Calculated properties

Cs2PbZn2S4 in C2/m by MACE-MPA-0 (machine-learned potential) => bulk modulus K 26 GPa
Sr2PrSbO6 in P2_1/c, neutral praseodymium vacancy (VPr), vs. pure elements, 40 atoms/cell by PBEsol => E_f 5.2 eV